Computed values

* Y2Mg3Cu4 (C2/m): r²SCAN dNN(Cu–Cu) 2.33 Å, NN Mg–Cu separation 2.65 Å, NN Y–Cu separation 2.82 Å
* K3PuSi2O7 (Cmcm): r²SCAN NN Si–O separation 1.62 Å, NN Pu–O separation 2.35 Å, NN K–O separation 2.75 Å
* Rb3K2AgF6 (C2/m): r²SCAN NN Ag–F separation 2.55 Å, NN K–F separation 2.65 Å, NN Rb–F separation 2.74 Å
* CaMg3Zn4 (Pmma): r²SCAN NN Mg–Zn separation 2.74 Å, dNN(Zn–Zn) 2.74 Å, NN Ca–Zn separation 3.13 Å
* Ca2Pt3Si (R-3m): r²SCAN NN Pt–Si separation 2.57 Å, NN Ca–Pt separation 2.97 Å
* ZrSn2Cl8 (C2/m): r2SCAN+rVV10 NN Zr–Cl separation 2.41 Å, NN Sn–Cl separation 2.64 Å
* RbCrP2Se3S4 (C2): r2SCAN+rVV10 NN P–S separation 2.01 Å, NN P–Se separation 2.19 Å, NN Cr–S separation 2.43 Å, NN Rb–S separation 3.48 Å
* ordered Sr0.5Ca0.5Si2 (P-3m1): r²SCAN dNN(Si–Si) 2.41 Å, NN Ca–Si separation 3.04 Å, NN Sr–Si separation 3.16 Å
* ThV2O7·2H2O (P-1): r²SCAN NN O–H separation 0.97 Å, NN V–O separation 1.63 Å, NN Th–O separation 2.33 Å
* RbNbCl6 (C2/c): r2SCAN+rVV10 NN Nb–Cl separation 2.36 Å, NN Rb–Cl separation 3.48 Å
* Ca2NiIrSb2 (Ibam): r²SCAN NN Ni–Sb separation 2.59 Å, NN Ir–Sb separation 2.71 Å, NN Ca–Ir separation 3.05 Å
* Tl2Np3TeO12 (P-1): r2SCAN+U NN Np–O separation 1.89 Å, NN Te–O separation 1.91 Å, NN Tl–O separation 2.65 Å
* Hf5Co2In4 (Pbam): r²SCAN NN Hf–Co separation 2.59 Å, NN Co–In separation 2.76 Å, dNN(Hf–Hf) 3.05 Å
* Co2Ni5Pd2 (C2/m): r²SCAN NN Co–Ni separation 2.43 Å, NN Ni–Pd separation 2.53 Å
* MgFe2Cr3O8 (Cm): r2SCAN+U NN Mg–O separation 1.97 Å, NN Fe–O separation 1.99 Å, NN Cr–O separation 2.00 Å
* Ti4CuAl3 (Pmma): r²SCAN dNN(Ti–Ti) 2.70 Å, NN Cu–Al separation 2.75 Å, dNN(Al–Al) 2.77 Å